Calculated properties

Compound & Space group & System & experimental value & Functional & Remark & Ionization potential [eV] \\
\hline
KAgSiO3 & C2/c & (001) surface, 10.0 Å film & - & PBE0@PBE & - & 5.43 \\
(100)-oriented AlInP2 surface & P-4m2, #115 & d_slab = 10.0 Å & - & optB86b-vdW & - & 5.43 \\
(11-20)-oriented BaO2Sr surface & R-3m, #166 & d_slab = 7.6 Å & - & vdW-DF-cx & - & 2.32 \\
(11-20)-oriented As4Ga5P surface & R3m, #160 & d_slab = 6.0 Å & - & DFT-r2SCAN & - & 5.33 \\
lead selenide & Cmcm, #63 & isolated sheet, 3-layer stack & - & WC & - & 4.46 \\
(11-20)-oriented CdS4SeZn4 surface & R3m, #160 & d_slab = 3.9 Å & - & DFT-PBEsol & - & 6.01 \\
(11-20)-oriented AsCd2Cl surface & P3m1, #156 & d_slab = 4.4 Å & - & PBE+D3 & - & 5.45 \\
CrOCl & - & sheet & - & DFT-HSE06 & - & 7.42 \\
(110)-oriented chalcopyrite copper gallium diselenide surface & I-42d, #122 & d_slab = 8.1 Å & - & PBE+D3 & - & 5.00 \\
(100)-oriented aluminum tantalate surface & C2/m, #12 & d_slab = 11.6 Å & - & DFT-PBEsol & - & 7.68 \\
(11-20)-oriented CuPt-ordered GaInSb2 surface & - & d_slab = 6.7 Å & - & DFT-PBE & - & 4.45 \\
(001)-oriented pyrite iron(II) disulfide surface & Pa-3, #205 & d_slab = 10.7 Å & - & DFT-PBEsol & doubtful & 5.02 \\
4H-Ge & P63/mmc & (0001) surface, 13.3 Å film, hydrogen-capped & - & PW91 & - & 4.45 \\
(001)-oriented NaCl-type barium selenide surface & - & d_slab = 6.6 Å & BaSe (cubic, Fm-3m): ionisation energy 4.7 eV (298 K, photoelectric threshold) & DFT-PBEsol & - & 4.20 \\
C & - & P substituting for C in a sheet, 3.12% P & - & DFT-PBE & - & 4.40 \\
barium orthostannate & - & (001)-cut slab, about 13 Å thick, with lead in place of the outermost barium & - & TPSS & - & 5.10 \\
(100)-oriented MgS5Zn4 surface & I-4, #82 & d_slab = 8.6 Å & - & PBE0@PBE & - & 7.18 \\
(0001)-oriented ilmenite zinc metastannate surface & - & d_slab = 9.5 Å & - & PBE+D3(BJ) & - & 6.90 \\
(11-20)-oriented AlCdInO4 surface & R3m, #160 & d_slab = 8.3 Å & - & BLYP & - & 5.75 \\
(001)-oriented B1 yttrium nitride surface & - & d_slab = 7.3 Å & - & LAK & - & 3.40 \\
(11-20)-oriented CdMgTe2 surface & P3m1, #156 & d_slab = 7.0 Å & - & DFT-PBE & - & 5.62 \\
In4S2SeTe & Pm, #6 & isolated sheet, layer number N = 1 & - & r2SCAN+D3(BJ) & doubtful & 6.05 \\
(100)-oriented rutile tin dioxide surface & - & d_slab = 12.1 Å & SnO2 (P42/mnm): ionisation energy 8.6 eV & DFT-r2SCAN & - & 8.41 \\
(10-10)-oriented 4H-silicon carbide surface & P6_3mc, #186 & 8.0 Å slab, dangling bonds saturated with H & - & DFT-HSE06 & - & 5.68 \\
tungsten disulfide & - & isolated sheet, in-plane strain εxx = εyy = +1.2% & - & DFT (LDA) & - & 5.98 \\
(001)-oriented Al4O8Si surface & C2/m, #12 & d_slab = 7.4 Å & - & DFT-PBEsol & - & 6.61 \\
(11-20)-oriented delafossite copper indium oxide surface & R-3m, #166 & d_slab = 9.9 Å & - & DFT-r2SCAN & - & 4.50 \\
(010)-oriented O4SiSn surface & Cmmm, #65 & d_slab = 9.8 Å & - & DFT-r2SCAN & - & 7.31 \\
CsI & Fm-3m & (110) surface, 13.9 Å film & CsI (Pm-3m): ionisation energy 6.4 eV (photoemission threshold) & DFT-PBE & - & 5.09 \\
(11-20)-oriented AuGe2SbTe5 surface & P3m1, #156 & d_slab = 6.5 Å & - & DFT-PBE & - & 4.39 \\
(0001)-oriented beta-silicon nitride surface & - & d_slab = 5.9 Å & - & DFT (LDA) & - & 6.44 \\
(010)-oriented CdNa2Se4Sn surface & C2/m, #12 & d_slab = 6.0 Å & - & PBE0@PBE & - & 5.53 \\